transition-state theory on rev-vdW-DF2//r2SCAN+rVV10 gives the reaction O-H* + HfCp2Cl2 → O-Hf(C5H5)2Cl* + HCl (HfCp2Cl2 = dichlorobis(cyclopentadienyl)hafnium) at a full inhibitor layer of (dimethylamino)trimethylsilane (bound by SiMe3(NMe2) + H* → SiC3H9* + C2H7N; 2.8 per nm²) on amorphous SiO2 film surface with an areal OH density of 4.1/nm² (10 Pa gas pressure, 1.45 nm² cell) (remark: not checked against measurements; a higher saddle may lie on the way; one patch of a glass that a learned potential made; the slab has a lower form; with estimated vibrations) a log10(net TOF / s⁻¹) at 150 °C, without competing reactions of -36.4, a log10(net TOF / s⁻¹) at 250 °C, without competing reactions of -30.0 and a log10(net TOF / s⁻¹) at 350 °C, without competing reactions of -25.7.